Computed values

| Formula | Symmetry | Functional | Result |
|---|---|---|---|
| Tl2HgPdF6 | Fm-3m | r2SCAN meta-GGA | electron density-of-states effective mass 0.64 m_e; effective density of states at the conduction band edge at room temperature 1.3e+19 cm⁻³; separation between the lowest conduction band and the next one of the same spin 0.88 eV; effective mass of holes 1.0 m_e; hole DOS effective mass 2.2 m_e; effective density of states in the valence band at room temperature 8.1e+19 cm⁻³ |
| LiRa3IrO6 | C2/c | r2SCAN meta-GGA | closest Ir–O contact distance 1.94 angstrom; closest Li–O contact distance 2.23 angstrom; closest Ra–O contact distance 2.69 angstrom |
| Pu5S6 | C2/m | HSE06 hybrid DFT | theoretical band gap E_g 0.0 eV |
| YZrIr2Ga4 | Amm2 | r2SCAN meta-GGA | intensity reflection coefficient at 450 nm 49 %; intensity reflection coefficient at 550 nm 49 %; intensity reflection coefficient at 633 nm 53 %; intensity reflection coefficient at 650 nm 53 % |
| La2RhIr3Sn4 | P-4m2 | r2SCAN meta-GGA | V/N 22 Å^3/atom |
| CaMg2MoN4 | Pmn2_1 | r2SCAN meta-GGA | bulk modulus B_0 115 GPa |
| Cs3Sr2US6 | C2/m | r2SCAN+rVV10 | closest U–S contact distance 2.65 angstrom; closest Sr–S contact distance 2.99 angstrom; closest Cs–S contact distance 3.43 angstrom |
| ScP3O9 | Cc | r2SCAN meta-GGA | elastic stiffness C44 40.8 GPa; elastic stiffness C55 43.8 GPa; elastic stiffness C66 54.7 GPa; elastic stiffness C15 -17.7 GPa; elastic stiffness C25 1.5 GPa; elastic stiffness C35 3.6 GPa |
| Al5Si | P-62m | r2SCAN meta-GGA | absorption cross section per unit volume of a small sphere in water from 400 to 700 nm 1.7 μm²/μm³; absorption cross section per unit volume of a small sphere in water from 700 to 1350 nm 0.55 μm²/μm³ |
| Gd11Y5O24 | C2 | r2SCAN meta-GGA | electron density-of-states effective mass 0.53 m_e; effective density of states at the conduction band edge at room temperature 9.7e+18 cm⁻³; separation between the lowest conduction band and the next one of the same spin 0.48 eV; separation between E_c↑ and E_c↓ 0.02 eV; effective mass of holes 8.1 m_e; hole DOS effective mass 9.1 m_e |
| Ba2AlS4 | P2_1/m | r2SCAN+rVV10 | average Bader volume of Ba 26.0 Å3; average Bader volume of Al 5.2 Å3; average Bader volume of S 32.0 Å3 |
| InTiVCl6 | C2/c | r2SCAN+U+rVV10 shifted to the HSE06 gap | refractive index extrapolated to infinite wavelength 1.94; ε_inf 3.78; real refractive index (589 nm) 2.13; long-wavelength birefringence 0.041; optical anisotropy Δn (589 nm) 0.167; photon energy at which the direct absorption coefficient reaches 1 μm⁻¹ 2.22 eV |
| SbAsTe3 | Pnma | r2SCAN+rVV10 | elastic stiffness C11 34.3 GPa; elastic stiffness C12 20.9 GPa; elastic stiffness C13 17.1 GPa; elastic stiffness C22 74.0 GPa; elastic stiffness C23 13.7 GPa; elastic stiffness C33 30.2 GPa |
| Fr3(HSeO4)(SeO4) | Cm | r2SCAN meta-GGA | occupation n_1s per H atom 0.4; DOS-weighted average of E − E_VBM over occupied H 1s states -7.11 eV; occupation n_4p per Se atom 1.4; DOS-weighted average of E − E_VBM over occupied Se 4p states -4.95 eV; occupation n_2p per O atom 4.9; DOS-weighted average of E − E_VBM over occupied O 2p states -1.99 eV |
| LaMgCoAl2 | P4/mmm | r2SCAN meta-GGA | colour parameter L* 76; a* coordinate in CIELAB color space -2; b* (CIELAB color) 2; CIELAB chroma 3 |
| Co4GaSe8 | F-43m | r2SCAN meta-GGA | ΔH_f -0.4 eV atom⁻¹ |